[DFT-r2SCAN] monoclinic HfO2 (P21/c), vanadium (V, which isn't a vacancy) on Hf's site, net spin 0 μB at charge +1 and 1 μB at charge 0 (remark: such barriers missed their lab check, and real ones can be far lower): Marcus barrier for electron capture in charge state +1 = 1.55 eV